DFT results

1. C₁₀H₂F₄O₂Te (P1̄, no. 2): rVV10 volume 12.2 Å³/atom